DFT results

CoSi2(111)/3C-SiC(111) coincidence interface (Si/Si termination) containing interstitial O, 1 solute per 1.10 nm², 9:13 surface unit cell match, twist angle 13.9°, SiC strain 1.5% and 1.5%; RPBE (remark: not checked against measurements; an idealized interface, with no sites tried inside the SiC); E_seg,min (bulk interstitial reference in CoSi2, negative = bound): -1.96 eV